RPBE-D3//r2SCAN+rVV10 gives Ti(OiPr)4 adsorbed on a free monolayer of MoS2 (associative (non-dissociative) adsorption at 0.72 nm⁻²) (remark: not checked against measurements) an adsorption energy (negative if bound) of -1.05 eV.